First-principles data

rev-vdW-DF2 run on α-cristobalite SiO2(101) with 4.9 single silanols per nm², band of the antisymmetric deformation of CH3 bonded to N (2 modes per cell) at the reacting site after the step O-HfCl3* + MeNH2 → O-HfCl2(NHMe)* + HCl (earlier: HfCl4 binds at O-H and loses Cl as HCl), 1.6 nm² cell (remark: such values missed their lab check in r2SCAN+rVV10; the product may have lower forms) finished: intensity-weighted ⟨ν̃_harm⟩ = 1449 1/cm
PBEsol ΔSCF on r2SCAN geometries run on orthorhombic Hf0.5Zr0.5O2 film between (001)-oriented tungsten electrodes, with 6.0 extra oxygen atoms per square nanometer, added O atom (bonded to 2 Zr at 2.04 to 2.06 Å and 1 W at 2.07 Å; 1.9 Å into the orthorhombic Hf0.5Zr0.5O2 from the electrode's outer plane that the polarization points towards) at interstitial O (1.9 Å into the orthorhombic Hf0.5Zr0.5O2 from the electrode's outer plane that the polarization points towards) in a stack (remark: atoms' shifts narrowly missed their lab check; one small model of the interface; the stack has a lower, rebuilt form; includes a wider rearrangement of the stack; the shift's zero is unsure by a few tenths of an eV) finished: chemical shift of the O 1s line relative to its mean in defect-free orthorhombic Hf0.5Zr0.5O2 3 to 5.5 Å from the metal = -0.49 eV, initial-state part of the O 1s shift (relative to the mean line 3 to 5.5 Å from the metal in the orthorhombic Hf0.5Zr0.5O2 without the defect) = -0.06 eV, final-state (screening) part of the O 1s shift (relative to the mean line 3 to 5.5 Å from the metal in the orthorhombic Hf0.5Zr0.5O2 without the defect) = -0.43 eV
r2SCAN on r2SCAN+rVV10 geometries run on polar o-phase (Pca21) Hf0.5Zr0.5O2 (101) film with 8 layers of metal ions and vacuum on both sides, (1×2) slab polarized along c, alternating planes of hafnium and zirconium, 1 O²⁻ per 74 Å² cell taken from the negative face and placed on the positive face (remark: not checked against measurements) finished: surface formation energy (mean of both faces) = 1.81 J/m2, relative energy ΔE referenced to monoclinic P21/c bulk = 574.6 meV per cation, bulk energy of the parent phase with respect to monoclinic P21/c bulk = 54.6 meV per cation, E_vac at the face with positive polarisation charge referenced to E_vac at the face with negative polarisation charge = 0.69 eV
DFT (r2SCAN) run on SnO2 (P42/mnm), (101) surface, rutile-type structure, 15.9 Å slab, relaxed in the 1×1 cell, cut between atomic planes 1.03 Å apart, with O outermost on both sides, for the Sn atom 0.87 Å below the outermost atom finished: z − z_bulk (z along the outward surface normal) = -0.04 Å, displacement parallel to the surface from the ideal bulk site = 0.19 Å, partial charge from Bader analysis = 2.47 e, shortest Sn-O interatomic distance = 1.973 Å
r2SCAN with semicore states run on a-InGaO (In:Ga = 3:1), O atom (bonded to 1 In and 2 Ga at 1.82 to 2.14 Å), defect-free, melt-quenched sample 8 (remark: such values missed their lab check; a learned potential made the glass) finished: nuclear quadrupole coupling constant C_Q of ¹⁷O = 5.85 MHz
r2SCAN+rVV10//rev-vdW-DF2 run on the reaction CH3CH2OH* → CH3CHOH* + H* on Ru(0001) precovered with 3.1 Me-amd per nm², 1.59 nm² cell, Me-amd: N,N'-dimethylacetamidinate (remark: the same calculation in rev-vdW-DF2 missed its lab check on clean surfaces' barriers; it binds differently on the clean surface; the clean surface's cell may differ in width) finished: coverage-induced shift of the transition-state energy from its clean-surface value, both relative to the gas phase = 0.80 eV
ωB97M-V/SMD//B3LYP-D4 run on transition state in the aqueous oxidation of the Ge-H bond of Ge(GeH3)(SiH3)2-H (a cluster model of SiGe) by H2O2, 3 further explicit waters, etchant at 1 mol/L, one-step oxidation; at this point: Ge-O forms, H-O forms, Ge-H breaks, O-O breaks and H transfer (remark: probably too high, as this functional overestimates saddles with a long O-O bond) finished: Wiberg bond order (WBO) of the germanium–hydrogen bond to the leaving group = 0.61, intrinsic atomic orbital (IAO) charge on the Ge center = -0.04 e, charge of the departing H atom in the intrinsic atomic orbital basis = 0.06 e, Wiberg bond order (WBO) of the forming germanium–oxygen bond = 0.13
r2SCAN+rVV10 on rev-vdW-DF2 geometries run on pristine Au(111), ordered monolayer of the amine C12H27N (R-NH2 → RNH2*, R = dodecyl), 4.58 molecules per square nanometre, with 1 in the computational cell (remark: this kind of calculation missed its lab check; such changes were mostly too negative; without the herringbone reconstruction) finished: ΔΦ = -2.77 eV
B2GP-PLYP-D3(BJ)//ωB97X-D3(BJ) run on gas-phase dissociative electron attachment e⁻ + Ga(OH)(Me-amd)2 → Ga(Me-amd)2⁻ (rearranged) + OH, Me-amd: N,N'-dimethylacetamidinato (remark: not checked against measurements) finished: reaction threshold energy from thermochemistry at 0 K = 3.40 eV
RPBE on rescaled r2SCAN geometries run on molybdenum phosphide (MoP) (P-6m2), free-standing (11-20) slab, 1.13 nm thick,, 7 layers of atoms, upper face decorated with ordered oxygen adatoms (5.6 nm⁻²), J ∥ [1-100], T = 300 K (remark: not checked against measurements; functionals differ widely on its moments) finished: ballistic conductance per unit width for a Fermi level shift of -0.2 eV = 4.53 G₀/nm, ballistic conductance per unit width for a Fermi level shift of -0.1 eV = 4.12 G₀/nm, ballistic conductance per unit width for a Fermi level shift of +0.1 eV = 3.62 G₀/nm, ballistic conductance per unit width for a Fermi level shift of +0.2 eV = 3.54 G₀/nm
rev-vdW-DF2//r2SCAN+rVV10 run on bare bixbyite Sc2O3(111), reaction Sc(OCH3)* + CH3OH(g) → Sc(OCH3)2* + H* (on O) at a top Sc atom (originally bonded to 5 O), 1.67 nm² cell (remark: not checked against measurements; a state may be metastable) finished: reaction energy of the ligand's uptake = -1.24 eV
hybrid DFT (HSE06) run on wurtzite aluminum nitride (P6_3mc), defect pair of substitutional titanium on the aluminum site and hydrogen in an interstitial position, charge +1, spin 1/2, about Cs symmetry, nucleus: Al with 4 N at 1.86 to 1.98 Å and 1 H at 2.08 Å, 3.07 Å from the atom with the most spin (remark: this charge is never the stable one) finished: e²qQ/h of ²⁷Al = 12.6 MHz, ηQ = 0.04, atomic spin population (Voronoi partitioning) = 0.004 electrons, local s-channel spin population (PAW-sphere projection) = 0.001 electrons, integrated d spin density inside the atomic PAW sphere = 0.001 electrons
r2SCAN+rVV10 run on bare Mo(110) surface, band of the C-H stretch of CH bonded to two C and two Mo (4 modes per cell) at the reacting site after the step RuCp2 → Ru(C5H5)* + C5H5*, cell area 1.1 nm² (remark: not checked against measurements; the product may have lower forms) finished: out-of-plane IR intensity per cell = 0.6 km/mol
r2SCAN on HSE06 geometries run on monoclinic hafnium oxide, defect pair of substitutional lutetium on the hafnium site and substitutional niobium on the hafnium site, charge +1, spin 1/2, about C1 symmetry, nucleus: O with 3 Hf at 2.03 to 2.16 Å, 2.74 Å from the atom with the most spin finished: nuclear quadrupole coupling constant of ¹⁷O = -1.45 MHz, atomic spin population (Voronoi partitioning) = 0.082 electrons
r2SCAN+rVV10 run on rock salt Al0.75Sc0.25N with Be on 2.08% of the cation sites and O on 2.08% of the anion sites, stress-free, one quasi-random Al35Sc12BeN47O cell finished: effective coordination number of Al = 5.9, mean Al bond length = 2.053 Å, effective coordination number of Sc = 5.9, mean Sc bond length = 2.149 Å, effective coordination number of Be = 3.0, mean Be bond length = 1.731 Å
transition-state theory on r2SCAN+rVV10 run on clean (110) surface of InP, reaction Te(C2H5)2(g) → TeC2H5* + C2H5* (dissociative adsorption; TeC2H5 goes to the In atom and C2H5 to the P atom) at two bonded surface atoms (bare In and bare P), 1.47 nm² supercell (remark: this method missed its lab check on barriers) finished: log10 of the rate constant (s⁻¹) for reaction from the adsorbed state at 400 °C = -0.1, log10 of the rate constant (s⁻¹) for reaction from the adsorbed state at 550 °C = 2.5, log10 of the rate constant (s⁻¹) for reaction from the adsorbed state at 700 °C = 4.3
LC-ωPBE-D3(BJ)/SMD//B3LYP-D4 run on the aqueous oxidation of the Ge-Si bond of Ge(SiH3)3-SiH3 (a cluster model of SiGe) by ClO⁻, 3 further explicit waters, etchant at 1 mol/L, multistep oxidation (remark: this method missed its lab check; the change with temperature is unreliable; only the oxidant's O transfer was searched, and its Cl transfer may be much faster; ωB97M-V's barriers for Ge and SiGe are far above those from measured etch rates) finished: log10 of the per-bond transition state theory rate in s⁻¹ at 80 °C in 1 M etchant = 0.9
PBEsol ΔSCF on r2SCAN+rVV10 geometries run on pristine Cu(111), C atom (bonded to 2 H and C, and to 3 Cu of the surface) of intact adsorbed C2H5, adsorbed at a surface density of 1.14 × 10¹⁴ per cm² finished: binding energy of the C 1s photoemission line (zero at the Fermi level, calibrated using one measured line) = 283.85 eV
RPBE run on Ag at the coincidence interface of Rh(111) with Ta-terminated WC-type TaN(0001), one solute atom per 1.00 nm², matched at 16:13 surface cells, rotated by 13.9°, TaN strained by 1.5% and 1.5% (remark: not checked against measurements; an idealized interface, with no sites tried inside the TaN) finished: lowest segregation energy, referenced to a substitutional site in bulk Rh (negative values favour segregation) = -0.37 eV
G0W0@ωB97X-D3(BJ)//ωB97X-D3(BJ) run on gaseous Mo(iPr)Cl5, name: pentachloro(isopropyl)molybdenum (remark: not checked against measurements) finished: ionization energy of occupied level 7, counted from the highest, degenerate levels grouped = 12.3 eV, ionization energy of occupied level 8, counted from the highest, degenerate levels grouped = 12.7 eV, ionization energy of occupied level 9, counted from the highest, degenerate levels grouped = 13.2 eV, ionization energy of occupied level 10, counted from the highest, degenerate levels grouped = 13.4 eV, ionization energy of occupied level 11, counted from the highest, degenerate levels grouped = 14.0 eV, ionization energy of occupied level 12, counted from the highest, degenerate levels grouped = 14.7 eV
r2SCAN on r2SCAN+rVV10 geometries run on polar o-phase (Pca21) ZrO2 (001) film with 6 layers of metal ions and vacuum on both sides, polar c axis, 1×2 supercell, 2 OH⁻ adsorbed on the positive surface and as many H⁺ on the negative, 2 Y substituting for Zr and 1 O vacancy, all per 53 Å² cell, dopants in the central layers (remark: not checked against measurements; the doped film is only metastable; includes a rearrangement of a face) finished: energy to dissolve bixbyite Y2O3 in the host and precipitate monoclinic ZrO2 = -0.077 eV per Y
HSE06-D3(BJ)//r2SCAN+rVV10 with a ωB97M-V cluster correction run on (100) silicon with a 2×1 dimer reconstruction and every dimer atom singly H-terminated, etch step (*Si)2(*SiH)Si• + SF6(g) → (*Si)2(*SiH)SiF + SF5(g) (the dangling bond taking F from SF6), 1.18 nm² surface cell (remark: not checked against measurements) finished: energy of adsorption before reaction (negative = favourable) = -0.22 eV, E_rxn (non-interacting products minus non-interacting reactants) = -1.41 eV, reaction energy before product desorption (relative to isolated reactants) = -1.70 eV, desorption energy of the gas-phase product = 0.29 eV
r2SCAN+rVV10 run on bare Rh(111) surface, band of the bend of CH bonded to two C and Rh (mixed with the bend of CH bonded to two C and Ru; the 6th highest in wavenumber of 6 such; 4 modes per cell) at the reacting site after the step RuCp2 → Ru(C5H5)* + C5H5*, cell area 1.0 nm² (remark: such values missed their lab check in r2SCAN+rVV10; the product may have lower forms) finished: harmonic wave number of the lowest-energy mode in the band = 751 1/cm, upper end of the band's harmonic frequency range = 791 1/cm
PBEsol on HSE06 geometries run on beta-silicon nitride, defect pair of silicon on the nitrogen site and silicon on the nitrogen site, charge +1, spin 1/2, on the N site with 3 Si at a mean 1.73 Å and the N site with 3 Si at a mean 1.73 Å, about C3 symmetry, nucleus: Si with 4 Si at 2.20 to 2.43 Å, part of the defect and with the most spin (remark: this charge is never the stable one) finished: atomic spin population (Voronoi partitioning) = 0.268 electrons